DFT results

PBE+D3(BJ) gives a 2D slab of VAsBr [P3m1] (1-layer slab) a density of states within about 0.2 eV of the Fermi level of 0.981 states/eV per atom, a spin polarisation near the Fermi level of 84.36 % and a largest spin moment on one atom of 0.902 μB. WC gives ordered HgSe₀.₂₅S₀.₇₅ [P4̄3m] (remark: doubtful: it includes the strain energy of another functional's geometry) an energy of mixing from HgS and HgSe in the F-43m structure of 3.882 meV/atom. r²SCAN+rVV10 gives a 2D slab of GST124 [R3m] (2-layer slab) (remark: doubtful) an ionization potential of 5.4 eV. rVV10 predicts that a 2D slab of Ge₂Al₂Se₅ [P3̄m1] (1-layer slab) has a mean distance to the nearest neighbour of 2.688 Å, a height between the outermost atoms of 12.84 Å and a lattice constant a of 3.854 Å. PBEsol gives InAlAs2 [R3m] a calculated widest gap near the Fermi level of 0.402 eV and a calculated gap between filled and empty levels of 0.402 eV. PET-OMat-S (machine-learned potential) gives a neutral N interstitial in Ti2CuAl [Pmmm] (32-atom cell, from the pure elements) a formation energy of -2.6 eV. PET-OMAD-S+D3(BJ) (machine-learned potential) predicts that ordered Al₀.₇₅Ga₀.₂₅As [P4̄3m] has a formation energy of -0.3 eV/atom. vdW-DF-C09 gives ordered Sn₀.₅Ge₀.₂₅Si₀.₂₅ [Cm] a volume of 29 Å³/atom. PET-MAD-S 1.6 (machine-learned potential) gives a (110)-oriented TiCu surface [P4/mmm] (thickness t = 9.3 Å) a surface energy of 1.9 J/m2. PBEsol gives ZrSc₅GaTe₂ [Amm2] a volume of 22 Å³/atom. HSE06@PBE predicts that a (110)-oriented chalcopyrite MgSnAs₂ surface (thickness t = 4.3 Å) has an ionization potential of 5.8 eV. PBEsol+D3 predicts that gallium(III) arsenide has a calculated band gap of 0.5 eV. Experimentally, it has a band gap of 1.42 eV (cubic, direct).